Computed values

HSE06 hybrid DFT gives a (110) film of TiNb (around 10 Å in thickness) a calculated bandgap energy of 0.00 eV.
r2SCAN meta-GGA gives a selenium dopant on a phosphorus site (site 1 of 3) in W2P3 (#12) (site fraction 1/18) a mean density of states in a window of roughly ±0.4 eV centred on EF of 0.332 states/eV per atom.
HSE03 predicts that wurtzite-stannite Ag2ZnGeS4 has a calculated minimum direct energy gap of 1.696 eV and a hole eff. mass (directional harmonic avg.) of 0.598 mₑ. When Ag2ZnGeS4 (tetragonal, I-42m) is measured, the band gap is 2.5 eV.
PET-OMAD-S (machine-learned potential) gives a neutral tellurium vacancy defect in palladium monotelluride (#160) (30-site supercell, μ_Te at the Te-rich limit) a formation enthalpy of 1.92 eV.
r2SCAN meta-GGA gives MnHfAs2O8 (#119) (remark: not the ground state) a length of lattice vector a of 6.751 angstrom and a lattice parameter c of 6.133 angstrom.
DFT (PBEsol) gives a carbon dopant on a nitrogen site (site 1 of 2) in Zr2Ti3RuN6 (#12) (4.17% C-doped) (remark: doubtful: the cells may differ in a second way, such as a distortion that only some of them made, so their differences needn't come from the stated change) a mean density of states in a window of roughly ±0.4 eV centred on EF of 0.545 states/eV per atom.
HSE06 hybrid DFT gives a (110) film of LaPtAs (about 7 Å thick (on the ordered crystal's own axes), with Eu for the outermost La) a calculated bandgap energy of 0.00 eV.
MS1 predicts that a neutral oxygen vacancy defect in antifluorite rubidium(I) oxide (calculated in a cell of 24 atoms) has a calculated widest gap in the density of states around EF of 1.009 eV and a calculated highest occupied to lowest unoccupied eigenvalue gap of 0.882 eV.
r2SCAN meta-GGA predicts that a (11-20)-oriented Ga3BN2P2 surface (#156) (6.7 Å thick layer) has an E_vac − E_VBM of 5.44 eV.
DFT (PBEsol) predicts that Zn2Pt16Si9 (#8) (middle pair) (remark: doubtful) has a defect pairing energy (negative when pairing is favourable) of 0.373 eV.
PET-OMat-S (machine-learned potential) gives MnAsSe (#14) a ΔHf of -0.31 eV per atom.
r2SCAN meta-GGA predicts that Ge3Si8C (#156) has a calculated highest occupied to lowest unoccupied eigenvalue gap of 0.000 eV.
HSE06 hybrid DFT predicts that Ni substituting for Pt in Nb2Mn3Pt (P63/mmc) (1 in 6) has a ΔE_sub of 1.09 eV.
AM05 predicts that Ba substituting for K in KNaSr2Cl6 (R3) (1 in 4) has a ΔE_sub of 1.08 eV.
HSE06 hybrid DFT predicts that a (111)-oriented Sc6Al2O surface (#225) (5.1 Å thick layer) has a mean density of states in a window of roughly ±0.2 eV centred on EF of 1.013 states/eV per atom.
HSE06 hybrid DFT gives an aluminum dopant on a germanium site (site 4 of 5) in Ge15Si (#42) (site fraction 1/30) (remark: doubtful: it includes the strain energy of another functional's geometry) a ΔE_sub of 0.50 eV.
r2SCAN meta-GGA gives barium polonide (#225) an average volume per atom of 46.7 A^3/atom.
r2SCAN meta-GGA predicts that a sheet of GaAlSe3 has an E_vac − E_CBM of 4.33 eV.
HSE06 hybrid DFT predicts that Hf2PtNiSi2 (#160) has a calculated minimum direct energy gap of 1.820 eV and a hole eff. mass (directional harmonic avg.) of 0.560 mₑ.
HSE06+D3(BJ) predicts that a sheet of W2S3Te (#8) (2-layer) has a calculated bandgap energy of 1.00 eV.
PET-OMat-S (machine-learned potential) predicts that a (100)-oriented Pr2Pt2In surface (#127) (3.9 Å thick layer) has a surface energy per unit area of 1.00 J/m2.
DFT (PBEsol) gives NaCu4Se4 (P-3m1) a ΔHf of -0.30 eV per atom.
DFT (PBEsol) predicts that N substituting for C (site 1 of 4) in SnSi7C8 (C2) (1 in 24) (remark: doubtful: the cell isn't fully relaxed) has a calculated widest gap in the density of states around EF of 1.363 eV and a calculated highest occupied to lowest unoccupied eigenvalue gap of 0.000 eV.
HSE06 hybrid DFT gives a (11-20)-oriented Y3C surface (#166) (5.3 Å thick layer) a work function φ of 2.99 eV.
HLE16 predicts that Ag2SiSe3 (#36) has an electron effective mass m* of 0.28 mₑ.
PET-OMAD-S (machine-learned potential) predicts that Ru6GaGe (#187) has a ΔHf of 0.06 eV per atom.
r2SCAN meta-GGA predicts that the (100) surface of Si2CSn (Fmm2) (16.5 Å film) has an average distance from each atom to its closest neighbor of 1.962 angstrom, a slab thickness d between the centres of the outermost atoms of 15.35 angstrom and a shortest interatomic distance of 1.788 angstrom.
DFT (PBEsol) gives CrIr2Zn (#123) a length of lattice vector a of 2.721 angstrom, a lattice parameter c of 7.094 angstrom, a mass per unit volume of 15.86 g/cm^3, an average distance from each atom to its closest neighbor of 2.586 angstrom and a shortest interatomic distance of 2.553 angstrom.
r2SCAN-L gives a neutral iridium-on-lanthanum antisite in LaIrSbO (#129) (calculated in a cell of 32 atoms) a mean density of states in a window of roughly ±0.4 eV centred on EF of 0.279 states/eV per atom.
r2SCAN meta-GGA predicts that a (11-20)-oriented Zr2AlC surface (#166) (6.6 Å thick layer) has an average distance from each atom to its closest neighbor of 2.351 angstrom, a slab thickness d between the centres of the outermost atoms of 4.903 angstrom and a shortest interatomic distance of 2.157 angstrom.
HSE06 hybrid DFT predicts that a molybdenum dopant on a titanium site (next to 4 Ga and 8 Ti) in Ti2Ga (#63) (site fraction 1/24) has a mean density of states in a window of roughly ±0.4 eV centred on EF of 0.560 states/eV per atom.
HSE06 hybrid DFT predicts that MnRh5Se8 (#119) (remark: doubtful) has a largest single-site spin moment (m_max) of 4.167 μ_B.